First-principles data

compound & symmetry & system & method & volume [Å³ per atom] \\
\hline
Zr3Ti3GaBi2 & No. 189 & +2.4% biaxial strain in the (0001) plane & PBEsol & 20.6 \\